formula, symmetry, system, method, remark, result
CuMn2As2O8, No. 2, -, DFT-r2SCAN, -, E_f -1.52 eV/atom
rubidium gallium oxide RbGaO2, No. 122, -, SCAN, -, hole eff. mass (directional harmonic avg.) 3.624 m0
Rb4H2O2BrCl, No. 6, -, EV93, -, average electronic part of the relative permittivity 2.339; static refractive index n(0) averaged over directions 1.530
cesium thallium fluoride Cs3TlF4, No. 160, -, optB88-vdW, -, C13 25.50 GPa; C33 36.49 GPa; C44 13.77 GPa; Poisson's ratio (Hill) 0.350; longitudinal acoustic velocity (polycrystalline average) 2.802 km/s; transverse elastic wave velocity in the polycrystal 1.346 km/s
Ca4MgTe3S2, Imm2, -, HISS, -, highest Γ-point phonon frequency of the simulation cell 297.9 cm⁻¹
ordered HgSe0.25Te0.75, No. 166, -, PBEsol+U, doubtful, N(E) within ~0.2 eV of EF 0.520 states/eV per atom
MgCdTeS, Pm, -, DFT-HSE06, doubtful: it includes the strain energy of another functional's geometry, alloy formation enthalpy from the Pm parent compounds MgCdTe2 and MgCdS2 20.80 meV per atom
CuGe2Bi3, No. 44, -, DFT-PBEsol, -, theoretical electronic band gap 0.00 eV
GeBi2SeTe3, No. 160, -, vdW-DF2, without LO-TO splitting, highest phonon wavenumber at q = 0 (without LO–TO splitting) 159 cm⁻¹
calcium mercury bromide CaHgBr2, No. 166, -, DFT-PBEsol, -, lowest ω_opt(Γ) (< 0 if imaginary) 15.93 cm⁻¹; average electronic part of the relative permittivity 3.602; static refractive index n(0) averaged over directions 1.898; birefringence Δn (ne − no) -0.051
CaSiSeO6, No. 149, -, DFT-HSE06, -, theoretical Eg^dir 5.705 eV; GH 80.27 GPa; E_VRH 202.4 GPa; C11 359.9 GPa; C12 124.1 GPa; C13 57.60 GPa
ScAlRh2 intermetallic, No. 225, in the ScZrRh2 lattice, MS2, -, theoretical electronic band gap 0.00 eV
chalcopyrite CuBSe2, -, -, PET-OMAD-S (machine-learned potential), -, C44 62.51 GPa; highest Γ-point phonon frequency of the simulation cell 574.5 cm⁻¹; Poisson's ratio (Hill) 0.280; longitudinal acoustic velocity (polycrystalline average) 5.271 km/s; transverse elastic wave velocity in the polycrystal 2.914 km/s; Debye temperature from elastic wave velocities 379.4 K
ordered Sc0.25Ga0.25Al0.5N, No. 6, -0.5% isotropic strain within the (100) plane, HSE06+BSE, -, refractive index at 589 nm including excitonic effects 2.428
LiC2S2, No. 12, -, DFT-PBEsol, -, compression modulus 19 GPa
AgCd2BO4, No. 121, -, HSE12, -, theoretical Eg^dir 2.627 eV